First-principles data

crystal, space group, case, method, remark, result
rutile-phase TiO2 containing 1 Ga and 1 V in place of Ti atoms per 8 formula units, -, "energetically preferred among sampled configurations, mechanically free, P1 structure", r2SCAN+rVV10, not checked against measurements, max. O displacement from ideal site 0.11 angstrom
CH3CH(CH3)OH* → CH3C(CH3)OH* + H* on W(110), -, -, harmonic transition-state theory on RPBE//rev-vdW-DF2, -, "log10(k1/s⁻¹), forward step, T = 200 °C 1.4; log10(k1/s⁻¹), forward step, T = 300 °C 3.3; log10(k1/s⁻¹), forward step, T = 400 °C 4.6; log10 of the reverse rate constant in s⁻¹ at 300 °C, per site at unit coverages 3.8; log10 γ at 300 °C, γ = reaction probability per gas-surface collision -11.5"
CHNH2* → NH2* + CH* on Ru(10-15), -, -, harmonic transition-state theory on rev-vdW-DF2, this method missed its lab check on barriers, "log10(k1/s⁻¹), forward step, T = 200 °C 4.2; log10(k1/s⁻¹), forward step, T = 300 °C 5.9; log10(k1/s⁻¹), forward step, T = 400 °C 7.1; log10 of the reverse rate constant in s⁻¹ at 300 °C, per site at unit coverages -5.7"
gas-phase cleavage of the parent ion ZnF(OH)⁺ into the fragment ion Zn(OH)⁺ and atomic F, -, -, ωB97M-V//ωB97X-D3(BJ), not checked against measurements, ΔE_diss(0 K) 2.53 eV
clean Cu(111) vs. amorphous HfO2 with 6.7 OH/nm², -, "initial uptake of tetrakis(tert-butoxo)hafnium after the inhibitor 3-hexyne (100 Pa; a full layer wherever it stays), precursor partial pressure 10 Pa", transition-state theory on rev-vdW-DF2//r2SCAN+rVV10 (no better than guessing on published processes), "this method missed its lab check on sticking probabilities; first steps on ideal surfaces, not a film's selectivity; one patch of a glass that a learned potential made; the limits are for a further step that takes 1 s or no time; this approach missed its lab check on selectivity; uptake on Cu(111) is rough", "lower limit of log_10[R_uptake(Cu(111))/R_uptake(HfO2)] at 350 °C -9.4; upper limit of the common logarithm of the uptake rate on Cu(111) divided by that on HfO2, 350 °C -5.1"
InGaZnO4 (IGZO), "P2/m, monoclinic", "Al_Zn-V_O complex, with an ordered cation distribution, O site with local environment 2 Ga + 2 Zn, mean neighbour distance 2.03 Å, net spin moment 1 μB when the charge is +2 and 0 μB when it is +1, in a metastable geometry when it is +2", HISS, one charge is never the lowest (negative U); the pair isn't bound at some charges, configuration-coordinate difference ΔQ between the q = +2 and q = +1 equilibrium geometries 5.29 amu^½ Å; peak atomic displacement for the +2/+1 charge-state pair 0.29 angstrom
unsupported (110) nanosheet comprising 6 cationic layers of t-Hf0.5Zr0.5O2 (P42/nmc), -, "indices based on a 3.6 × 3.6 × 5.2 Å unit cell, layered Hf/Zr ordering, 2 adsorbed H2O per face, 26 Å² surface cell", LDA on r2SCAN+rVV10 geometries, the same calculation in r2SCAN+rVV10 missed its lab check; it may have no barrier to the lower form; only metastable, "E_surf (mean of both faces, relative to the crystal and free H2O at 0 K) -0.66 J m⁻²; binding energy per adsorbed H2O relative to the pristine film (negative for favorable binding) -2.327 eV"
isolated neutral Nb–Xe diatomic system, -, "lowest electronic state found, interaction energy divided by the bare nuclear Coulomb repulsion", scalar-relativistic r2SCAN, not checked against measurements, V(r)/[Z₁Z₂e²/(4πε₀r)] at a separation of 2.4 Å 7.08e-05; V(r)/[Z₁Z₂e²/(4πε₀r)] at a separation of 2.6 Å 1.79e-05; V(r)/[Z₁Z₂e²/(4πε₀r)] at a separation of 2.8 Å -4.45e-06; V(r)/[Z₁Z₂e²/(4πε₀r)] at a separation of 3 Å -1.2e-05